Calculated properties

[rVV10] Sc2Se2Te [R-3m, #166]: ρ_calc = 4.635 g/cc, average distance from each atom to its closest neighbor = 2.725 Å, lattice parameter along the a axis = 4.012 Å, c-axis length = 28.95 Å, mean Sc-site bond distance (CN = 6) = 2.853 Å
[MACE-MPA-0 (machine-learned potential)] TiNb2MoC2 [Cm] (remark: without LO-TO splitting): highest-frequency Γ mode without LO–TO splitting = 588 cm-1